[r2SCAN-D4//ωB97X-D3(BJ)] gas-phase dissociative electron attachment e⁻ + Ni(allyl)(hfac) → Ni(allyl)⁻ + hfac, hfac: hexafluoroacetylacetonato (remark: not checked against measurements): thermochemical onset at 0 K = 4.52 eV
[HSE06 on r2SCAN+rVV10 geometries] Hf0.5Zr0.5O2:Sn (Pca2₁, Sn on 6.25% of cation sites), Hf15Zr15Sn2O64 SQS (one configuration), (001) film strained biaxially by -2%, collective polarization reversal with role reversal of polar and spacer layers: calculated bandgap (at the transition state) = 5.55 eV